Q: What does r2SCAN+rVV10 give for the reaction Hf(NMe2)4 → C8H23HfN4* + H* (by C-H scission; Hf(NMe2)4 = tetrakis(dimethylamido)hafnium) at a full inhibitor layer of butyltrihydroxysilane (bound by Si(nBu)(OH)3 → SiC4H11O3* + ½ H2; 5.4 per nm²) on bare Cu(111) surface (1.48 nm² of surface per supercell) (remark: not checked against measurements; a surface atom is drawn up, over an unknown barrier; from a constrained structure, not a true saddle; the reference layer relaxed to a lower form)?
A: The transition-state energy referenced to the reactants at infinite separation is 2.70 eV and the barrier height measured from the adsorbed state is 3.26 eV.

Task: estimate the HSE06-D3(BJ)//r2SCAN+rVV10 result for the reaction O-H* + Hf(NMe2)4 → O-Hf(NMe2)3* + HNMe2 (Hf(NMe2)4 = tetrakis(dimethylamido)hafnium) at a full inhibitor layer of butyl(dimethylamino)dimethylsilane (bound by SiMe2(nBu)(NMe2) + H* → SiC6H15* + C2H7N; 2.5 per nm²), less one molecule per cell, on amorphous HfO2 surface bearing 6.7 OH groups per nm² (1.19 nm² of surface per supercell) (remark: not checked against measurements; one patch of a glass that a learned potential made).
Answer: transition-state energy referenced to the reactants at infinite separation -0.59 eV, barrier height measured from the adsorbed state 0.06 eV, increase in TS energy caused by the inhibitor, relative to the uninhibited surface, each at its best site 1.47 eV, energy change of reaction from isolated reactants to adsorbed products -1.38 eV and reaction energy including product desorption, relative to the separated reactants -1.29 eV

Task: estimate the r2SCAN+rVV10 result for the reaction [C8H17O3P]H* + Ru(EtCp)2 → [C8H17O3P]Ru(EtCp)* + EtCpH (Ru(EtCp)2 = bis(ethylcyclopentadienyl)ruthenium) at a full inhibitor layer of octylphosphonic acid (bound by OctPO3H2 → PC8H18O3* + ½ H2; 5.0 per nm²), less one molecule per cell, on clean TiN(100) surface (1.78 nm² of surface per supercell) (remark: not checked against measurements; a lower path may exist; from a constrained structure, not a true saddle).
Answer: transition-state energy referenced to the reactants at infinite separation 7.11 eV

Task: estimate the rev-vdW-DF2//r2SCAN+rVV10 result for the reaction Hf(OiPr)4 → C12H27HfO4* + H* (by C-H scission; Hf(OiPr)4 = tetraisopropoxohafnium) at a full inhibitor layer of butanethiol (bound by BuSH → C4H9S* + ½ H2; 6.1 per nm²) on bare W(110) surface (1.48 nm² of surface per supercell) (remark: not checked against measurements; from a constrained structure, not a true saddle; the inhibitors move aside, over an unknown barrier).
Answer: transition-state energy referenced to the reactants at infinite separation 4.25 eV, barrier height measured from the adsorbed state 4.89 eV and increase in TS energy caused by the inhibitor, relative to the uninhibited surface, each at its best site 7.02 eV

Task: estimate the r2SCAN+rVV10 result for the reaction HfCl4 → HfCl3* + Cl* at a full inhibitor layer of (dimethylamino)trimethylsilane (bound by SiMe3(NMe2) → SiC3H9* + C2H6N*; 1.1 per nm²) on (2×2)-O/Ru(0001) with 1/4 ML of O at hcp sites (1.76 nm² of surface per supercell) (remark: not checked against measurements).
Answer: transition-state energy referenced to the reactants at infinite separation -2.01 eV, barrier height measured from the adsorbed state 0.27 eV, increase in TS energy caused by the inhibitor, relative to the uninhibited surface, each at its best site 0.30 eV and energy change of reaction from isolated reactants to adsorbed products -2.05 eV

Q: What does rev-vdW-DF2//r2SCAN+rVV10 give for the reaction O-H* + Ru(EtCp)2 → O-Ru(EtCp)* + EtCpH (Ru(EtCp)2 = bis(ethylcyclopentadienyl)ruthenium) at a full inhibitor layer of (dimethylamino)dimethyl(octyl)silane (bound by SiMe2(nOct)(NMe2) + H* → SiC10H23* + C2H7N; 2.8 per nm²) on amorphous SiO2 surface bearing 4.1 OH groups per nm² (1.45 nm² of surface per supercell) (remark: not checked against measurements; from a constrained structure, not a true saddle; one patch of a glass that a learned potential made; the slab has a lower form)?
A: The transition-state energy referenced to the reactants at infinite separation is 6.85 eV and the barrier height measured from the adsorbed state is 7.89 eV.

Task: estimate the optB88-vdW//r2SCAN+rVV10 result for the reaction MoO2Cl2 → MoO2Cl* + Cl* at a full inhibitor layer of aniline (bound by aniline + OH* → C6H6N* + H2O; 3.6 per nm²), less one molecule per cell, on native cobalt oxide, modelled as wurtzite CoO(0001) with 5.7 bridging OH/nm² (1.40 nm² of surface per supercell) (remark: not checked against measurements; from a constrained structure, not a true saddle; its electronic state is in doubt; the constraint may raise the top; this method nearly closes the oxide's gap).
Answer: transition-state energy referenced to the reactants at infinite separation -2.04 eV, barrier height measured from the adsorbed state 0.15 eV and increase in TS energy caused by the inhibitor, relative to the uninhibited surface, each at its best site 0.24 eV

Task: estimate the optB88-vdW//r2SCAN+rVV10 result for the reaction [C3H4F3S]* + MoO2Cl2 → Cl* + [C3H4F3S]MoO2Cl* at a full inhibitor layer of CF3C2H4SH (bound by CF3C2H4SH → C3H4SF3* + ½ H2; 5.9 per nm²), less one molecule per cell, on bare Mo(110) surface (1.54 nm² of surface per supercell) (remark: not checked against measurements; from a constrained structure, not a true saddle; the reference layer relaxed to a lower form; the top may be a constrained point on the way into the layer).
Answer: transition-state energy referenced to the reactants at infinite separation 0.70 eV